Calculated properties

Compound & System & Method & Remark & Oxygen-17 quadrupolar coupling C_Q [MHz] \\
\hline
amorphous In-Ga-Zn oxide (In:Ga:Zn = 4:1:1) & O atom (bonded to 2 In, 1 Ga and 1 Zn at 2.00 to 2.13 Å), defect-free, quenched sample 4 & r2SCAN with semicore states & such values missed their lab check; a learned potential made the glass & -1.76 \\